zinc-blende ZnS(110), with one H2S for each top Zn, a third of them split into SH and H, recoil ejection of Zn(SH) from the surface, kick along the outward normal to the group Zn(SH) as a whole, which has 3 Zn-S bonds to the surface and whose Zn lies 2.71 Å below the highest atom, 1.22 nm² cell at 0 K, one trajectory after a recoil of 10.83 eV
functional: r²SCAN molecular dynamics
magnetization integrated over the atomic spheres of the Zn(SH) at 92.92 fs: 0.00 μ_B
magnetization integrated over the atomic spheres of the Zn(SH) at 112.72 fs: 0.00 μ_B
magnetization integrated over the atomic spheres of the Zn(SH) at 134.72 fs: 0.22 μ_B
magnetization integrated over the atomic spheres of the Zn(SH) at 161.12 fs: 0.27 μ_B
magnetization integrated over the atomic spheres of the Zn(SH) at 191.92 fs: 0.31 μ_B
magnetization integrated over the atomic spheres of the Zn(SH) at 229.32 fs: 0.35 μ_B